{"formula": "ordered Zr3In0.5Al0.5", "sg": "Pm-3", "xc": "HSE06 hybrid DFT", "DOS within ~0.4 eV of E_F [states/eV per atom]": 0.901}
{"formula": "rhombohedral BiAlO3", "sg": "R3c", "case": "niobium substitutional on bismuth (Nb(Bi)), substituted fraction x = 1/8", "xc": "DFT (PBEsol)", "theoretical largest energy gap near the Fermi level [eV]": 2.638, "theoretical HOMO-LUMO gap [eV]": 0.000}